Computed values

ordered Cs0.5Rb0.5SnBi (space group Cm) was studied in PBEsol, where its energy of mixing from CsSnBi and RbSnBi in the P63mc structure equals 0.617 meV/atom.